When the reaction O-H* + Ru(tmm)(CO)3 → O-Ru(CO)3(tmm·H)* (Ru(tmm)(CO)3 = tricarbonyl(trimethylenemethane)ruthenium) on SiO2 (amorphous, dried, strained exposed Si, 1.4 free OH/nm²) (1.45 nm² surface unit cell, gas-phase pressure of 10 Pa) is calculated with transition-state theory on r²SCAN+rVV10 (remark: this method missed its lab check on sticking probabilities; a lower path may exist; one patch of a glass that a learned potential made; the product can fall back, so it assumes a further step that takes 1 s; the saddle covers only part of the step; the saddle may be that of another motion; the slab has a lower form), the log10 of the site-normalized net reaction rate in s⁻¹ at 150 °C, with competing channels neglected is -4.9, the log10 of the site-normalized net reaction rate in s⁻¹ at 250 °C, with competing channels neglected is -6.5, the log10 of the site-normalized net reaction rate in s⁻¹ at 350 °C, with competing channels neglected is -7.7 and the log10 of the site-normalized net reaction rate in s⁻¹ at 450 °C, with competing channels neglected is -8.5.